DFT results

When NdAuIn (P-62m) is calculated with r2SCAN meta-GGA, the density of states at the Fermi level with spin-orbit coupling is 0.43 per eV per atom.
We ran r2SCAN+rVV10 on monoclinic Sn4TeSeS2 (P2/m) and found that its density of states at the Fermi level with spin-orbit coupling is 0.02 per eV per atom.
We ran r2SCAN meta-GGA on MnAgAu2 (Fm-3m) and found that its density of states at the Fermi level with spin-orbit coupling is 0.31 per eV per atom.
We ran r2SCAN meta-GGA on YAuZn<sub>4</sub> (P-6m2) and found that its density of states at the Fermi level with spin-orbit coupling is 0.33 per eV per atom.
When Ni<sub>2</sub>PtAl<sub>3</sub> (P4/mmm) is calculated with r2SCAN meta-GGA, the density of states at the Fermi level with spin-orbit coupling is 0.36 per eV per atom and the cohesive energy with SOC is 4.94 eV atom⁻¹.
We ran r2SCAN+rVV10 on vanadium(IV) telluride (R3m) and found that its density of states at the Fermi level with spin-orbit coupling is 0.11 per eV per atom.
When TiTa3Mo4 (P4/mmm) is calculated with r2SCAN meta-GGA, the density of states at the Fermi level with spin-orbit coupling is 1.03 per eV per atom.
When Y<sub>4</sub>Ir<sub>13</sub>Si<sub>9</sub> (Pmmn) is calculated with r2SCAN meta-GGA, the density of states at the Fermi level with spin-orbit coupling is 0.36 per eV per atom and the cohesive energy with SOC is 6.48 eV atom⁻¹.
We ran r2SCAN meta-GGA on MnIr<sub>4</sub>CuGa<sub>2</sub> (P4/mmm) and found that its density of states at the Fermi level with spin-orbit coupling is 0.48 per eV per atom.
We ran r2SCAN meta-GGA on Cu15AuZn4 (P4/mmm) and found that its density of states at the Fermi level with spin-orbit coupling is 0.26 per eV per atom.
When Sr2Ni4SbAs3 (P-4m2) is calculated with r2SCAN meta-GGA, the density of states at the Fermi level with spin-orbit coupling is 0.61 per eV per atom.
When HfZrRh (P4/mmm) is calculated with r2SCAN meta-GGA, the density of states at the Fermi level with spin-orbit coupling is 0.70 per eV per atom and the cohesive energy with SOC is 6.24 eV atom⁻¹.